Computed values

At the r2SCAN level, Bi2Hg13Se9Te6 (No. 8) (mid pair) shows a cell parameter a of 7.795 angstrom, a lattice constant b of 22.48 angstrom, a length of lattice vector c of 11.34 angstrom and a d_min(Bi–Bi) of 5.220 angstrom.
According to PBEsol, Ni2Co4Fe (No. 8) has a cell parameter a of 4.243 angstrom, a lattice constant b of 2.451 angstrom, a length of lattice vector c of 14.18 angstrom, a crystal density of 9.260 g/cc, a mean nearest-neighbour distance of 2.444 angstrom and an average distance from Fe to its 12 nearest neighbors of 2.469 angstrom.
According to r²SCAN+D3(BJ), a Hg_{Ga} center (site 4 of 6) in Ga6Se5S (No. 156) (site fraction 1/24) (remark: doubtful) has a total magnetization of the cell of 0.137 μB and a maximum atom-resolved spin moment of 0.011 μB.
According to HSE06, a Mg_{Pb}[0] center (next to 3 S and 3 Se) in Pb3Mg2S4Se (No. 12) (cell size N_atoms = 30) has a theoretical largest eigenvalue gap in the neighborhood of the Fermi level of 1.693 eV and a theoretical energy gap between occupied and unoccupied states of 1.693 eV.